Simulation summary

formula, space group, case, functional, remark, calculated band gap [eV], experiment
In2AlGaSe4, P1, -, DFT (r2SCAN), doubtful: this method may have relaxed the cell to another structure than the given one, 1.27, -
Ti5V3, P4/mmm, -, hybrid DFT (HSE06), -, 0.00, -
rhombohedral AlB4P3As2, R3m, at 3 GPa, SG4, -, 0.00, -
monoclinic AlGaSb2O8, P2, -0.5% biaxial strain in the (001) plane, DD-r²SCANH, -, 4.97, -
rhombohedral Ga2Te3, R-3m, on the lattice of In2Te3, rVV10, -, 0.00, "unstrained Ga2Te3 (sphalerite, F-43m): band gap 1.35 eV (298 K)"
Si2C3, I-4m2, at 5 GPa, DD-r²SCANH, -, 2.35, -
GaBNP, Pmc21, -, HSEsol, -, 1.30, -
orthorhombic ordered ZnS0.6Te0.4, Imm2, -, HSEsol, -, 1.63, -